1. α-alumina, Ta-for-Al substitution, net spin 0 μB at charge +2 and 1 μB at charge +1: DD-r2SCAN (+2/+1) charge transition level above the VBM 5.31 eV, (+2/+1) charge transition level below the CBM 4.84 eV